Simulation summary

Q: What does r²SCAN+rVV10 give for KAlS4 (P-1)?
A: The hole effective mass at 9° from the a axis is 1.2 m_e, the hole mass 7° off the (010) normal is 4.7 m_e and the hole effective mass at 9 degrees from the direction perpendicular to the ab plane is 10 m_e.

Task: estimate the r²SCAN+rVV10 result for Cs4AgAuSb2 (C2/m).
Answer: b-axis hole effective mass 1.2 m_e, hole effective mass m_h* at 15° from the (100) normal 3.2 m_e and hole effective mass m_h* at 15° from [001] 3.9 m_e